transition-state theory on optB88-vdW//r2SCAN+rVV10 run on clean Mo(110), dicarbonyl(methylcyclopentadienyl)(nitrosyl)molybdenum adsorbed on a full inhibitor layer of butanethiol (bound by BuSH → C4H9S* + ½ H2; 5.9 per nm²), less one molecule per cell,, in-plane cell area 1.54 nm² (remark: not checked against measurements; it binds more strongly between the inhibitors; with estimated vibrations) finished: log10 of the rate constant of molecular desorption in s⁻¹ (150 °C) = 12.3
r2SCAN run on zincblende gallium arsenide [F-43m], Cu interstitial (Cu_i) finished: Bader charge of the Cu atom (defect charge +1) = 0.21 e
r2SCAN+rVV10 run on clean Ru(0001), inhibitor layer of FC6H4NH2 (bound by FC6H4NH2 → C6H5NF* + ½ H2), in-plane cell area 1.57 nm², areal density of 0.6 molecules/nm² finished: mean length of the N-Ru bonds to the surface = 2.11 Å, mean length of the C-Ru bonds to the surface = 2.27 Å, mean Bader charge of a molecule's largest adsorbed fragment = -0.71 e, change in the cell's dipole moment from the uninhibited surface (positive if its positive end points outward) = 0.41 e Å
r2SCAN run on 4H-silicon carbide, C vacancy (VC), at the k site of C, total magnetic moment 0 μ_B for q = +2 and 1 μ_B for q = +1 (remark: such barriers missed their lab check, and real ones can be far lower) finished: Marcus capture barrier (electron capture at charge +2) = 0.33 eV, classical capture barrier from the configuration-coordinate curves (hole capture at charge +1) = 0.20 eV, Marcus capture barrier (hole capture at charge +1) = 0.21 eV
ωB97M-V//ωB97X-D3(BJ) run on gaseous BBr2(OMe2), name: dibromo(dimethyl ether)boron (remark: not checked against measurements) finished: adiabatic electron affinity (the anion is in loosely held pieces) = 1.20 eV
PBEsol + Boltzmann transport with a constant mean free path run on antifluorite dirhodium phosphide, crystal structure from r2SCAN (remark: the same calculation in r2SCAN missed its lab check) finished: apparent carrier density from the size of the mean Hall coefficient at 295 K = 2.55 ×10²² cm⁻³, Hall mobility at 295 K per nm of mean free path = 2.55 cm²/(V s)
optB88-vdW//rev-vdW-DF2 run on *CHNC(CH3)NC → *CNC(CH3)NC + *H over Rh(111) (remark: not checked against measurements) finished: reaction energy (each species adsorbed separately) = -0.28 eV
harmonic transition-state theory on optB88-vdW//rev-vdW-DF2 run on reaction AlH(N(CH3)3)* → Al(N(CH3)3)* + H* on Al-terminated RuAl(100) (remark: the same calculation in rev-vdW-DF2 missed its lab check on barriers) finished: log10 of the forward rate constant in s⁻¹ (200 °C) = 4.5, log10 of the forward rate constant in s⁻¹ (300 °C) = 6.1, log10 of the forward rate constant in s⁻¹ (400 °C) = 7.2, log10 of the backward rate constant in s⁻¹ (300 °C, per site at unit coverages) = 9.1